[PBE] CoZrF6 [Fm-3m], on the lattice of CrZrF6: density of states within about 0.2 eV of the Fermi energy = 0.918 states/eV per atom, degree of spin polarisation around EF = -100 %, maximum local spin moment = 2.725 μB
[LDA] TaP (tantalum phosphide) [P-62m]: density of states within about 0.2 eV of the Fermi energy = 0.353 states/eV per atom, GH = 57.75 GPa, polycrystalline Young's modulus (Hill) = 156.3 GPa, C11 = 220.8 GPa, C12 = 155.0 GPa, C13 = 137.4 GPa
[LDA] Ni (nickel): density of states within about 0.2 eV of the Fermi energy = 1.619 states/eV per atom, average vF = 2.942 10⁵ m/s, degree of spin polarisation around EF = -79.15 %, GH = 115.3 GPa, polycrystalline Young's modulus (Hill) = 301.5 GPa, C11 = 357.6 GPa; vs experimental value: shear modulus = 75 GPa (fcc), Young's modulus = 207 GPa, C11 = 245 GPa (single crystal, 300 K)
[TPSS] rock-salt HfC [Fm-3m], -1% uniaxial strain along [001]: density of states within about 0.2 eV of the Fermi energy = 0.141 states/eV per atom, ΔE vs. the undeformed cell = 2.129 meV per atom, tension-positive uniaxial stress = -5.275 GPa